crystal; symmetry; functional; volume [Å³ per atom]
La₆As₃PSe₂; C2, no. 5; HSEsol+SOC; 28.0